VCu6In (P4/mmm, #123) by r2SCAN (remark: not the ground state) => net magnetic moment 0.30 μB/atom